Simulation summary

tungsten chromium molybdenum oxide (W2CrMoO12) [Cm, no. 8] | CHGNet 0.3.0 (machine-learned potential) (remark: doubtful: it includes the strain energy of another functional's geometry) | energy of mixing from WMoO6 and WCrO6 in the Pm structure -10.53 meV/atom